DFT results

the reaction CH2C(CH)O* + O* → CH2C(C)O* + OH* on Ru(0001) by r²SCAN+rVV10//rev-vdW-DF2 (remark: the same calculation in rev-vdW-DF2 missed its lab check) -> activation barrier from the separately adsorbed reactants 1.64 eV
the reaction MoF6* + H* → MoF5* + HF* on Mo(111) by rev-vdW-DF2 (remark: this method missed its lab check; only an estimate, as no saddle converged; further bonds break past the saddle) -> activation barrier from the separately adsorbed reactants 0.28 eV
the reaction Rh(EtCp)(chd)* + O* → Rh(chd)* + cyclo[C(CH2CH3)(O)CHCHCHCH]* on Rh(111), chd: 1,3-cyclohexadiene by r²SCAN+rVV10//rev-vdW-DF2 (remark: the same calculation in rev-vdW-DF2 missed its lab check; the path may rise further; a lower path, on which other bonds change too, may exist; only an estimate, as no saddle converged; the slab's lower magnetic state isn't used) -> activation barrier from the separately adsorbed reactants 0.82 eV
H<sub>2</sub>O* + F* → HF* + OH* on Ir(211) by rev-vdW-DF2 (remark: this method missed its lab check; the saddle is mainly another motion than the bond's breaking) -> activation barrier from the separately adsorbed reactants 0.29 eV
TaBr<sub>5</sub>(a) + Al(a) → TaBr<sub>4</sub>(a) + AlBr(a) on Al<sub>3</sub>Ta(110) (Al-terminated) by RPBE//rev-vdW-DF2 (remark: the saddle has no imaginary mode on a rigid slab; a lower path, on which other bonds change too, may exist; further bonds break past the saddle) -> activation barrier from the separately adsorbed reactants 0.80 eV
hydrogen transfer step MeC(NiPr)2* + CH<sub>3</sub>CH<sub>2</sub>OH* → MeC(NiPr)(NHiPr)* + CH<sub>3</sub>CH<sub>2</sub>O* on Co(0001), HiPr-amd: N,N'-diisopropylacetamidine, iPr-amd: N,N'-diisopropylacetamidinate by RPBE//rev-vdW-DF2 -> activation barrier from the separately adsorbed reactants 0.47 eV
the reaction TiI4* + H* → TiI3* + HI* on N/Ti-terminated TiN(100) by r²SCAN+rVV10//rev-vdW-DF2 (remark: the same calculation in rev-vdW-DF2 missed its lab check; an adsorbed state has a lower form, perhaps behind a barrier; a lower path, on which other bonds change too, may exist; DFT didn't follow the whole path) -> activation barrier from the separately adsorbed reactants 0.43 eV